Computed values

Crystal & Space group & System & Theory & Remark & Defect formation enthalpy ΔH$_{f}$ [eV] \\
\hline
tetragonal stannous oxide & - & Li$_{i}^{0}$ defect, in-plane strain: -0.75% biaxial, plane: (001), cell size: 32 atoms, μ_O at the O-rich limit & MACE-MPA-0 (machine-learned potential) & doubtful: it includes the strain energy of another functional's geometry & -0.07 \\
orthorhombic Mo3ReS8 & Pmm2 & neutral S-site vacancy (site 4 of 4), 24-atom cell, from the pure elements & TPSS & doubtful: it includes the strain energy of another functional's geometry & 1.63 \\
PdAu & R-3m & neutral Au vacancy, under +1% of biaxial strain in the (0001) plane ({111} on the underlying cubic axes), 32-atom cell, Au-rich & SevenNet-l3i5 (machine-learned potential) & - & 0.76 \\
MgHfOs2C4 & P4mm & neutral C vacancy (site 2 of 4), 32-atom cell, from the pure elements & PET-OMAD-S (machine-learned potential) & - & 0.17 \\
normal spinel Mg2TiO4 & Fd-3m & neutral Mg-on-Ti antisite, 28-atom cell, from the pure elements & SevenNet-0+D3(BJ) (machine-learned potential) & - & 6.77 \\
WMoS3Te & P3m1 & neutral Mo-on-W antisite, 24-atom cell, from the pure elements & LDA & doubtful: it includes the strain energy of another functional's geometry & -0.23 \\
beta-digallium triselenide & Cc, No. 9 & V$_{Se}^{0}$ defect (site 2 of 3), in the gallium-rich limit, using a cell of 30 atoms & PET-OMat-S (machine-learned potential) & - & 0.44 \\
Ta$_{2}$Mo$_{2}$SSe$_{7}$ & P3m1, No. 156 & V$_{Ta}^{0}$ defect (next to 3 S and 3 Se), 36-atom supercell, referenced to the pure elements & rVV10 & doubtful: it includes the strain energy of another functional's geometry & 3.43 \\
Sn4Si3GeO16 & Imm2 & neutral O vacancy (site 6 of 8), 24-atom cell, from the pure elements & MACE-MPA-0 (machine-learned potential) & - & 4.18 \\
Pt$_{10}$GaAlP$_{2}$ & Pmmm, No. 47 & V$_{Pt}^{0}$ defect (site 2 of 4), 28-atom supercell, referenced to the pure elements & PBEsol & - & 1.23 \\
Mg2AsBr & R3m & neutral As vacancy, 28-atom cell, from the pure elements & PBEsol & - & 2.18 \\
NbWS4 & Pmmn & neutral W vacancy, 24-atom cell, from the pure elements & MACE-MPA-0 (machine-learned potential) & doubtful: it includes the strain energy of another functional's geometry & 4.73 \\
LiBSiO$_{4}$ & I$\bar{4}$, No. 82 & B$_{Si}^{0}$ defect, 35-atom supercell, referenced to the pure elements & SevenNet-l3i5 (machine-learned potential) & - & 3.47 \\
PdCu$_{3}$ & P4/mmm, No. 123 & Pd$_{Cu}^{0}$ defect (site 2 of 2), in-plane strain: -2% biaxial, plane: (001), cell size: 32 atoms, μ_Pd at the Pd-rich limit & PBEsol & - & 0.17 \\
TaW2MoN4 & P3m1 & neutral Mo vacancy, 32-atom cell, from the pure elements & PET-OMat-S (machine-learned potential) & - & 1.38 \\
Mg$_{4}$InSb & R$\bar{3}$m, No. 166 & Mg$_{In}^{0}$ defect, 24-atom supercell, referenced to the pure elements & PBE & - & 1.20 \\
BiSbSeTe$_{2}$ & R3m, No. 160 & Te$_{i}^{0}$ defect, 35-atom supercell, referenced to the pure elements & PET-OMAD-S+D3(BJ) (machine-learned potential) & - & 2.15 \\
BaCu$_{3}$Ga$_{4}$ & P4/mmm, No. 123 & V$_{Cu}^{0}$ defect (5-fold site), 32-atom supercell, referenced to the pure elements & PBE & - & 0.26 \\
ScIn3Al2N6 & Cm & neutral Al-on-In antisite (site 3 of 3), 36-atom cell, from the pure elements & PBEsol & - & -2.51 \\
YAl$_{2}$N$_{3}$ & Cmc2$_{1}$, No. 36 & Li$_{i}^{0}$ defect, 36-atom supercell, referenced to the pure elements & PBEsol & - & 1.89 \\
Si$_{4}$GeSn$_{3}$ & R3m, No. 160 & V$_{Si}^{0}$ defect (site 3 of 4), 32-atom supercell, referenced to the pure elements & PBE & - & 1.28 \\
ZnSiN2 & R3m & neutral N vacancy (next to 1 Si), 28-atom cell, from the pure elements & vdW-DF & doubtful: it includes the strain energy of another functional's geometry & 1.51 \\
Sc$_{2}$AlN$_{3}$ & P$\bar{3}$m1, No. 164 & V$_{Al}^{0}$ defect, 24-atom supercell, referenced to the pure elements & r2SCAN & doubtful: it includes the strain energy of another functional's geometry & 8.68 \\
OsFeNi$_{6}$ & C2/m, No. 12 & V$_{Ni}^{0}$ defect (next to 2 Fe, 8 Ni and 2 Os), 32-atom supercell, referenced to the pure elements & r2SCAN & doubtful: it includes the strain energy of another functional's geometry & 1.50 \\
Ta$_{8}$C$_{5}$ & R$\bar{3}$m, No. 166 & V$_{C}^{0}$ defect (site 3 of 3), in the tantalum-rich limit, using a cell of 26 atoms & PBE & - & 0.12 \\
LaYPd$_{5}$Zn$_{5}$ & P3m1, No. 156 & V$_{Pd}^{0}$ defect (next to 6 Pd and 2 Zn), 36-atom supercell, referenced to the pure elements & PBEsol & - & 1.82 \\
Ge4STe3 & Pm & neutral Ge vacancy (next to 1 S and 5 Te), 32-atom cell, from the pure elements & AM05 & doubtful: it includes the strain energy of another functional's geometry & 0.63 \\
HfTi$_{2}$Si$_{3}$C$_{6}$ & P31m, No. 157 & Hf$_{Ti}^{0}$ defect, 36-atom supercell, referenced to the pure elements & PBE & - & 0.36 \\
Ge$_{2}$SiN$_{4}$ & Cc, No. 9 & N$_{i}^{0}$ defect, 28-atom supercell, referenced to the pure elements & PW91 & doubtful: it includes the strain energy of another functional's geometry & 3.67 \\
TaMoSe$_{4}$ & P$\bar{6}$m2, No. 187 & H$_{i}^{0}$ defect, 24-atom supercell, referenced to the pure elements & r²SCAN+rVV10 & doubtful: it includes the strain energy of another functional's geometry & -0.79 \\
Si & P-1 & neutral Li interstitial, 32-atom cell, from the pure elements & PBE & doubtful: it includes the strain energy of another functional's geometry & -0.06 \\
Ti4CdAlC2 & P-6m2 & neutral Al-on-Cd antisite, 32-atom cell, from the pure elements & PBE & doubtful: it includes the strain energy of another functional's geometry & -0.47 \\